DFT results

| Compound | Space group | System | Theory | Work function [eV] |
|---|---|---|---|---|
| Ta₇Mo | R3̄m, no. 166 | (112̄0) surface, film 6.9 angstroms in thickness | DFT (PBEsol) | 4.83 |
| Cu2RhSe4 | P2/m | (001) surface, 11.4 Å film | r2SCAN meta-GGA | 5.20 |
| SrAgAl₂Si | Imm2, no. 44 | (100) surface, film 4.2 angstroms in thickness | r2SCAN meta-GGA | 3.44 |
| NbRuNiAl | F4̄3m, no. 216 | (110) surface, film 6.4 angstroms in thickness | DFT (PBEsol) | 4.44 |
| Ru₅Ni₂ | R3̄m, no. 166 | (112̄0) surface, film 5.3 angstroms in thickness | HSE03 | 4.58 |
| Ti₆PtTe₂ | P6̄2m, no. 189 | (101̄0) surface, film 6.2 angstroms in thickness | DFT (PBEsol) | 3.77 |
| HgSb₂ | I4₁/amd, no. 141 | (110) surface, film 10.3 angstroms in thickness | DFT (PBEsol) | 4.35 |
| Zr3Rh2AuAl3 | P-62m | (10-10) surface, 6.3 Å film | r²SCAN+SOC | 3.93 |